First-principles data

- Si-I, Nb interstitial defect, charge +1, spin 1, about C3v symmetry, nucleus: Si with 4 Si at 2.35 to 2.44 Å and 1 Nb at 2.75 Å, 2.75 Å from the atom with the most spin, mean of 3 alike: r2SCAN on HSE06 geometries (remark: sensitive to the k-mesh; the isotropic part lacks core polarization) isotropic hyperfine interaction with the ²⁹Si nucleus -8.36 MHz, anisotropic ²⁹Si hyperfine constant b (A∥ = a + 2b) -7.24 MHz